DFT results

We ran GGA-PBEsol on Be3AlTi4N7 (P3m1) and found that its net magnetic moment is 0.0 μB per atom.
We ran r2SCAN+rVV10 on CsBiSb (Fmmm) and found that its formation energy is -0.3 eV per atom.